Simulation summary

A Zn atom (neighbours O at 1.94, 1.96 and 1.98 Å; H at 1.72 and 1.82 Å; nearest metal Ga at 3.05 Å; 1.72 Å from the defect) at an O vacancy holding two H (charge +1; as two H on metals; the missing O was bonded to 2 Ga and 1 Zn; nearest metals Ga at 1.7 Å, Zn at 1.8 Å, Ga at 2.9 Å, Zn at 3.5 Å and Zn at 3.5 Å) in a-Ga-Zn-O (cation ratio Ga:Zn = 1:5) was studied in HSE06 on r²SCAN geometries (remark: a learned potential made the glass; the isotropic part lacks core polarization; this form is never the stable one in HSE06), where its isotropic part of the ⁶⁷Zn hyperfine interaction equals -69.3 MHz, its smallest-magnitude principal value of the ⁶⁷Zn hyperfine tensor equals -50.7 MHz, its principal ⁶⁷Zn hyperfine coupling constant of intermediate magnitude equals -70.1 MHz and its largest-magnitude principal value of the ⁶⁷Zn hyperfine tensor equals -87.2 MHz. A Zn atom (neighbours O at 1.94 and 2.00 Å; H at 1.55 Å; nearest metal In at 2.93 Å; 1.55 Å from the defect) at an O vacancy holding one H (charge 0; as H on metal; the missing O was bonded to 1 In, 1 Ga and 1 Zn; nearest metals Zn at 2.1 Å, Ga at 2.2 Å, In at 2.3 Å, Zn at 2.8 Å and In at 3.0 Å) in a-InGaZnO₄ (low density, 5.24 g/cc) was studied in DFT (r2SCAN) (remark: not checked against measurements; a learned potential made the glass; the isotropic part lacks core polarization; this form is never the stable one in HSE06), where its isotropic part of the ⁶⁷Zn hyperfine interaction equals -11.3 MHz, its smallest-magnitude principal value of the ⁶⁷Zn hyperfine tensor equals -7.8 MHz, its principal ⁶⁷Zn hyperfine coupling constant of intermediate magnitude equals -12.1 MHz and its largest-magnitude principal value of the ⁶⁷Zn hyperfine tensor equals -13.9 MHz. Within HSE06 on r²SCAN geometries, a Zn atom (neighbours O at 1.85 and 2.04 Å; nearest metal Ga at 2.76 Å; 2.39 Å from the defect) with the most spin in its sphere at an O vacancy holding one H (charge 0; as H on metal; the missing O was bonded to 2 Ga and 1 Zn; nearest metals Ga at 1.8 Å, Ga at 2.0 Å, Zn at 2.4 Å, Ga at 3.6 Å and Ga at 3.7 Å) in a-Ga-Zn-O (cation ratio Ga:Zn = 1:1) (remark: not checked against measurements; a learned potential made the glass; the isotropic part lacks core polarization; this form is never the stable one in HSE06) is found to have an isotropic part of the ⁶⁷Zn hyperfine interaction of 692 MHz, a smallest-magnitude principal value of the ⁶⁷Zn hyperfine tensor of 680 MHz, a principal ⁶⁷Zn hyperfine coupling constant of intermediate magnitude of 681 MHz and a largest-magnitude principal value of the ⁶⁷Zn hyperfine tensor of 715 MHz. Within DFT (r2SCAN), a Zn atom (neighbours O at 1.88, 1.95, 2.03 and 2.05 Å; nearest metal Zn at 2.79 Å; 4.51 Å from the defect) at an O vacancy (charge +1; the missing O was bonded to 3 Ga; nearest metals Ga at 1.7 Å, Ga at 1.7 Å, Zn at 3.1 Å, Ga at 3.3 Å and Zn at 3.3 Å) in a-InGaZnO (In:Ga:Zn = 1:3:2) (remark: not checked against measurements; a learned potential made the glass; the isotropic part lacks core polarization; this form is never the stable one in HSE06) is found to have an isotropic part of the ⁶⁷Zn hyperfine interaction of 9.9 MHz, a smallest-magnitude principal value of the ⁶⁷Zn hyperfine tensor of 8.8 MHz, a principal ⁶⁷Zn hyperfine coupling constant of intermediate magnitude of 9.1 MHz and a largest-magnitude principal value of the ⁶⁷Zn hyperfine tensor of 11.8 MHz. Within LAK on r²SCAN geometries, a Zn atom (neighbours O at 1.91, 1.95 and 2.00 Å; nearest metal Zn at 2.77 Å; 1.84 Å from the defect) at an O vacancy (charge +1; the missing O was bonded to 4 Zn; nearest metals Zn at 1.8 Å, Zn at 2.0 Å, Zn at 2.1 Å, Ga at 2.9 Å and Zn at 3.0 Å) in a-Ga-Zn-O (cation ratio Ga:Zn = 1:2) (remark: not checked against measurements; a learned potential made the glass; the isotropic part lacks core polarization; this form is never the stable one in HSE06) is found to have an isotropic part of the ⁶⁷Zn hyperfine interaction of 130 MHz, a smallest-magnitude principal value of the ⁶⁷Zn hyperfine tensor of 119 MHz, a principal ⁶⁷Zn hyperfine coupling constant of intermediate magnitude of 123 MHz and a largest-magnitude principal value of the ⁶⁷Zn hyperfine tensor of 147 MHz. A Zn atom (neighbours O at 1.93, 1.97 and 1.98 Å; nearest metal In at 3.01 Å; 1.7 Å from the defect) at an O vacancy (charge +1; the missing O was bonded to 3 In and 1 Zn; nearest metals Zn at 1.7 Å, In at 2.1 Å, In at 2.4 Å, In at 2.7 Å and In at 3.4 Å) in a-InGaZnO (In:Ga:Zn = 3:1:2) was studied in HSE06 on r²SCAN geometries (remark: not checked against measurements; a learned potential made the glass; it may ionize in a larger cell; the isotropic part lacks core polarization; this form is never the stable one in HSE06), where its isotropic part of the ⁶⁷Zn hyperfine interaction equals 85.6 MHz, its smallest-magnitude principal value of the ⁶⁷Zn hyperfine tensor equals 79.4 MHz, its principal ⁶⁷Zn hyperfine coupling constant of intermediate magnitude equals 79.9 MHz and its largest-magnitude principal value of the ⁶⁷Zn hyperfine tensor equals 97.5 MHz. Within DFT (r2SCAN), a Zn atom (neighbours O at 1.88, 1.93 and 2.04 Å; H at 1.74 Å; nearest metal Zn at 2.96 Å; 1.74 Å from the defect) at interstitial H (charge 0; as H on metal; nearest metals Zn at 1.7 Å, Zn at 1.7 Å, Ga at 2.8 Å, Zn at 2.8 Å and Zn at 3.1 Å) in amorphous In-Ga-Zn oxide (In:Ga:Zn = 1:3:6) (remark: a learned potential made the glass; the structure isn't a minimum in HSE06; the isotropic part lacks core polarization; this form is never the stable one in HSE06) is found to have an isotropic part of the ⁶⁷Zn hyperfine interaction of -60.3 MHz, a smallest-magnitude principal value of the ⁶⁷Zn hyperfine tensor of -49.6 MHz, a principal ⁶⁷Zn hyperfine coupling constant of intermediate magnitude of -53.6 MHz and a largest-magnitude principal value of the ⁶⁷Zn hyperfine tensor of -77.8 MHz.